Formula, Symmetry, Theory, Result, lab value
K3Y2USe6, C2/m, r2SCAN+rVV10 shifted to the HSE06 gap, refractive index along the b axis at 589 nm 2.08; principal refractive index at 589 nm (3° from a) 2.08; n(589 nm) nearly ⊥ ab 2.18, -
RhRb₂F₈, C2/m, r2SCAN shifted to the HSE06 gap, index of refraction at 3° to the b-axis for a wavelength of 589 nm 1.55; principal refractive index at 589 nm (14° from a) 1.62; index of refraction at 589 nm for light polarized 38° from the c-axis 1.70, -
GaCrF3, P-1, r2SCAN+U+rVV10 shifted to the HSE06 gap, index of refraction at 589 nm 3.21; Δn(589 nm) 3.912, -
C₂₆H₂₆N₂O₃S, P1, r2SCAN+rVV10 shifted to the HSE06 gap, index of refraction at 589 nm 2.65, -
Rb2N2F, C2/m, r2SCAN shifted to the HSE06 gap, index of refraction at 589 nm 1.98, -
RuOBrCl, Imm2, r2SCAN+rVV10 shifted to the HSE06 gap, index of refraction at 589 nm 6.81, -
Zr₂AtBr₅, Amm2, r2SCAN+rVV10 shifted to the HSE06 gap, index of refraction at 589 nm 1.72, -
SrAgC₂O₆, C2/c, r2SCAN shifted to the HSE06 gap, index of refraction at 589 nm 1.45, -
Tl₂Rb₂S₃, C2/m, r2SCAN+rVV10 shifted to the HSE06 gap, index of refraction at 589 nm 2.12, -
SrCrOsO6, P312, r2SCAN shifted to the HSE06 gap, index of refraction at 589 nm 1.23, -
Ba5GaRh2O11, Pnma, r2SCAN shifted to the HSE06 gap, index of refraction at 589 nm 1.53; direct absorption coefficient at 589 nm 4.7 per μm, -
CaAg2F6, P-1, r2SCAN+rVV10 shifted to the HSE06 gap, index of refraction at 38° to the b-axis for a wavelength of 589 nm 1.62; principal refractive index at 589 nm (49° from a) 1.84; index of refraction at 589 nm for light polarized 41° from the c-axis 2.21, -
Mn₂CaO₄, Cmcm, r2SCAN+U shifted to the HSE06 gap, index of refraction at 589 nm 2.01; direct absorption coefficient at 589 nm 6.8 per μm, "Mn2CaO4 (marokite, Pbcm): refractive index 2.1 (single crystal, at 589 nm, least principal value, approximate value)"
C₄N₂S₆F₁₆As₂, P1̄, r2SCAN+rVV10 shifted to the HSE06 gap, index of refraction at 589 nm 1.31, -
VTe, P4/nmm, r2SCAN+rVV10 shifted to the HSE06 gap, refractive index at 589 nm (E ⊥ c) 6.02; index of refraction along c at a wavelength of 589 nm 3.56, -
PtFeSrO₆, P312, r2SCAN shifted to the HSE06 gap, refractive index at 589 nm (E ⊥ c) 2.49; index of refraction along c at a wavelength of 589 nm 2.58, -
AuMnBr₄, P1̄, r2SCAN+U+rVV10 shifted to the HSE06 gap, index of refraction at 589 nm for light polarized 45° from the c-axis 2.51; index of refraction at 589 nm along another principal axis inclined at 45° to c 2.08; index of refraction at 31° to the b-axis for a wavelength of 589 nm 2.53, -
Na4MnNp3N8, P-1, r2SCAN shifted to the HSE06 gap, index of refraction at 589 nm 2.27, -
Os₂K₄OCl₁₀, I4/mmm, r2SCAN shifted to the HSE06 gap + spin-orbit coupling, index of refraction at 589 nm 2.88, -
V₂HfLi₃Se₆, C2/m, r2SCAN shifted to the HSE06 gap, principal refractive index at 589 nm (30° from a) 2.64; index of refraction at 589 nm for light polarized 30° from the c-axis 2.72; index of refraction at 28° to the b-axis for a wavelength of 589 nm 3.14, -
PtAu(SO4)2, C2/m, r2SCAN shifted to the HSE06 gap, index of refraction at 589 nm 1.27, -
AmCs₂Cl₆, I4/mmm, r2SCAN+rVV10 shifted to the HSE06 gap, index of refraction along c at a wavelength of 589 nm 1.49, -
BaPdO(AsO4), C2/c, r2SCAN shifted to the HSE06 gap, index of refraction at 589 nm 1.62, -
V5Se2S6, C2/m, r2SCAN shifted to the HSE06 gap, index of refraction at 589 nm for light polarized 8° from the c-axis 3.09; n(589 nm) nearly ⊥ bc 3.39; refractive index along the b axis at 589 nm 3.75, -
Ag₂K₂TeO₆, C2/m, r2SCAN shifted to the HSE06 gap, index of refraction at 589 nm 4.46, -
Y₂OCl₃, C2/m, r2SCAN+rVV10 shifted to the HSE06 gap, index of refraction at 589 nm 2.20, -
C20H5F5, P-1, r2SCAN+rVV10 shifted to the HSE06 gap, index of refraction at 589 nm 2.67; Δn(589 nm) 3.080, -
C30H30O4, P-1, r2SCAN+rVV10 shifted to the HSE06 gap, index of refraction at 589 nm 1.37; direct absorption coefficient at 589 nm 13 per μm, -
Rb₄CmF₁₀, P1̄, r2SCAN shifted to the HSE06 gap, index of refraction at 589 nm for light polarized 26° from the c-axis 1.38; principal refractive index at 589 nm (51° from a) 1.47; index of refraction at 33° to the b-axis for a wavelength of 589 nm 2.01, -
RbCeCdSe3, Cmcm, r2SCAN+rVV10 shifted to the HSE06 gap, refractive index along the a axis at 589 nm 2.23; refractive index along the b axis at 589 nm 2.13; index of refraction along c at a wavelength of 589 nm 2.22, -
FeLaCsS₃, P2₁/m, r2SCAN+rVV10 shifted to the HSE06 gap, principal refractive index at 589 nm (32° from a) 1.98; index of refraction at 45° to the b-axis for a wavelength of 589 nm 2.21; refractive index at 589 nm in another direction 45° from the b axis 2.84, -
Ru2OBr8, C2/m, r2SCAN+rVV10 shifted to the HSE06 gap, index of refraction at 589 nm 2.39, -